The band of the O-H stretch of weakly hydrogen-bonded OH bonded to Si (one mode per cell) at the reacting site after the step Si-O-H* + HfCl4 → Si-O-HfCl3* + HCl (earlier: SiCl4 binds at O-H and loses Cl as HCl, then H2O replaces the grafted group's Cl with OH, releasing HCl (three times)) on (101) surface of α-cristobalite SiO2 with 4.9 Q³ silanols/nm² (1.6 nm² cell) was studied in DFT (PBEsol) (remark: the product may have lower forms), where its mean length of the stretching bonds equals 0.992 Å.